{"formula": "zinc-blende aluminum arsenide", "xc": "GGA-PBEsol", "remark": "doubtful: it includes the strain energy of another functional's geometry", "formation energy [eV/atom]": -0.43, "observed": "formation enthalpy = -116.3 kJ/mol (298.15 K)"}
{"formula": "sudburyite (palladium antimonide)", "sg": "P63/mmc", "case": "(10-10) face, 7.2 Å thin film", "xc": "GGA-PBE", "WF [eV]": 4.64}